We ran HSE06 on the (110) surface of Fe7Ga3 (C2/m) (10.5 Å film) and found that its total magnetic moment per atom is 1.99 μ_B/atom.

We ran PET-OMAD-S (machine-learned potential) on the (0 1 0) surface of Ba-Ca-Zn compound BaCaZn (C2/m) (4.4 Å slab) and found that its surface formation energy is 0.40 J/m^2.